Simulation summary

According to r2SCAN+rVV10, LaGaTe2 (space group R-3m) has an average volume per atom of 34 A^3/atom.
At the DFT (r2SCAN) level, rhombohedral Ba6ZnHfB6O18 (space group No. 148) shows an average volume per atom of 14 A^3/atom.